Formula & Space group & System & Method & Result \\
\hline
Rh4SrP3 & No. 123 & neutral Rh-site vacancy (V_Rh), 32-atom simulation cell & vdW-DF2 & average DOS within approximately ±0.4 eV of the Fermi level 0.441 states/eV per atom \\
Ni3Pt5 & No. 123 & - & LDA & average DOS within approximately ±0.4 eV of the Fermi level 1.628 states/eV per atom; spin polarization near E_F -19.85 %; maximum local spin moment 0.543 μB \\
Sn2AgAu7Sb2 & No. 12 & neutral Sb-site vacancy (V_Sb), 24-atom simulation cell & GGA-PBEsol & average DOS within approximately ±0.4 eV of the Fermi level 0.386 states/eV per atom \\
Fe2Cu2Sr3As4 & No. 164 & neutral Cu-site vacancy (V_Cu), 33-atom simulation cell & r²SCAN & average DOS within approximately ±0.4 eV of the Fermi level 0.406 states/eV per atom; spin polarization near E_F -18.44 %; total spin magnetic moment of the cell 20.93 μB; maximum local spin moment 3.271 μB \\
Mg4La2RhAg & Amm2 & - & mBEEF & average DOS within approximately ±0.4 eV of the Fermi level 0.590 states/eV per atom \\
Sn4S5 & No. 87 & neutral Sn-site vacancy (V_Sn), 36-atom simulation cell & WC & average DOS within approximately ±0.4 eV of the Fermi level 0.359 states/eV per atom \\
Co2TaB4 & No. 71 & - & GGA-PBEsol & average DOS within approximately ±0.4 eV of the Fermi level 0.339 states/eV per atom \\
Mo2Se3Te & No. 6 & neutral Se-site vacancy (V_Se) (site 1 of 3), 24-atom simulation cell & r²SCAN & average DOS within approximately ±0.4 eV of the Fermi level 0.343 states/eV per atom \\
VMo3S5Se3 & No. 156 & neutral S-site vacancy (v_S) (site 2 of 5), 36-atom simulation cell & HSE06+D3(BJ) & average DOS within approximately ±0.4 eV of the Fermi level 0.071 states/eV per atom; spin polarization near E_F 4.57 %; total spin magnetic moment of the cell 3.045 μB; maximum local spin moment 1.131 μB \\
PtSn2TaSe8 & No. 156 & S substituting for Se (S_Se) (site 5 of 8), 1-in-32 replacement & HSE & average DOS within approximately ±0.4 eV of the Fermi level 0.157 states/eV per atom \\
PdCo3N & No. 221 & In substituting for Pd (In_Pd), 1-in-8 replacement & BLYP & average DOS within approximately ±0.4 eV of the Fermi level 1.098 states/eV per atom; spin polarization near E_F -64.13 %; total spin magnetic moment of the cell 37.7 μB; maximum local spin moment 1.530 μB \\
Be2Re & P63/mmc & - & HSE & average DOS within approximately ±0.4 eV of the Fermi level 0.262 states/eV per atom \\
ZnCuO2 & No. 156 & - & r²SCAN & average DOS within approximately ±0.4 eV of the Fermi level 0.753 states/eV per atom \\
AlCu9NiRu & No. 156 & - & SG4 & average DOS within approximately ±0.4 eV of the Fermi level 0.619 states/eV per atom \\
Heusler Co2FeGe & No. 225 & Ga substituting for Fe (Ga_Fe), 1-in-8 replacement & r²SCAN & average DOS within approximately ±0.4 eV of the Fermi level 0.202 states/eV per atom; total spin magnetic moment of the cell 43 μB; maximum local spin moment 3.120 μB \\
PtLa4 & No. 87 & Zn substituting for Pt (Zn_Pt), 1-in-5 replacement & HSE & average DOS within approximately ±0.4 eV of the Fermi level 1.054 states/eV per atom \\